Ge2Ga2Te5 [P-3m1] by r2SCAN+SOC (remark: doubtful: it includes the strain energy of another functional's geometry) -> E_f -0.10 eV per atom
GePbCSn [R3m] by r²SCAN (remark: doubtful: it includes the strain energy of another functional's geometry) -> E_f 0.82 eV per atom
Co3NiSiPb [P3m1] by DFT-LDA (remark: doubtful: it includes the strain energy of another functional's geometry) -> E_f 0.00 eV per atom
In2PSb [P-4m2] by PBEsol+D3(BJ) -> E_f -0.04 eV per atom
Sc4InN5 [R-3m] by GGA-PBE -> E_f -1.45 eV per atom
W2Mo2Ge3Si5 [Pm] by DFT-LDA (remark: doubtful: it includes the strain energy of another functional's geometry) -> E_f -0.35 eV per atom
ReSeTe [P63mc] by PBE+D3(BJ) -> E_f 0.07 eV per atom
ZrW2TiSi4 [Pm] by WC (remark: doubtful: it includes the strain energy of another functional's geometry) -> E_f -0.42 eV per atom
Cr3Te4 [C2/m] by GGA-PBEsol (remark: doubtful: it includes the strain energy of another functional's geometry) -> E_f -0.09 eV per atom
perovskite-type YRh3B [Pm-3m] by GGA-PBEsol -> E_f -0.78 eV per atom
CuGaSe2 [I41/amd] by GGA-PBEsol -> E_f -0.27 eV per atom [observed: CuGaSe2 (I-42d): formation enthalpy -316.6 kJ/mol]
double perovskite Ba2NaReO6 by vdW-DF-C09 (remark: doubtful: it includes the strain energy of another functional's geometry) -> E_f -2.68 eV per atom
CoNi2Al3 [P21/m] by DFT-LDA (remark: doubtful: it includes the strain energy of another functional's geometry) -> E_f -0.66 eV per atom
ZrTiAs2 [P3m1], ordered P3m1 structure with 32% unlike-atom pairs by PET-OMat-S (machine-learned potential) -> E_f -1.02 eV per atom
W2SSe2Te [P3m1], ordered P3m1 structure with 5% unlike-atom pairs by PET-MAD-S 1.6+D3(BJ) (machine-learned potential) -> E_f -0.55 eV per atom
CsInClBr [P4mm] by GGA-PBEsol -> E_f -1.31 eV per atom
In3GaSe4 [P3m1] by PET-OMAD-S+D3(BJ) (machine-learned potential) -> E_f -0.43 eV per atom
SnSi7C4Ge4 [P3m1] by SevenNet-0 (machine-learned potential) -> E_f 0.18 eV per atom
chalcopyrite CuGaS2 [I-42d], started as I-42d by PET-OMat-S (machine-learned potential) -> E_f -0.58 eV per atom
CdSn3O4 [P4/mmm] by GGA-PBE -> E_f -0.89 eV per atom
AuCu4Al5 [Cm] by GGA-PBEsol -> E_f -0.25 eV per atom
InAlO3 [I4/mcm] by DFT-LDA -> E_f -2.43 eV per atom
NbW3S8 [Pmm2] by r²SCAN (remark: doubtful: it includes the strain energy of another functional's geometry) -> E_f -0.95 eV per atom
Ba2TiPbO6 [P4/mmm] by PW91 (remark: doubtful: it includes the strain energy of another functional's geometry) -> E_f -2.55 eV per atom